Calculated properties

Within HSE06, substitutional Al on the La site paired with substitutional N on the O site in A-type lanthanum oxide (charge 0, spin 1/2, on the O site with 6 La at a mean 2.73 Å, about Cs symmetry, nucleus: La with 6 O at 2.39 to 2.74 Å and 1 N at 2.43 Å, 2.43 Å from the atom with the most spin) (remark: this charge is never the stable one; the isotropic part lacks core polarization) is found to have a lanthanum-139 principal hyperfine constant closest to zero of 202 MHz, a ¹³⁹La A-tensor principal component (intermediate in magnitude) of 203 MHz and an eigenvalue of the ¹³⁹La hyperfine interaction tensor with the largest absolute value of 387 MHz.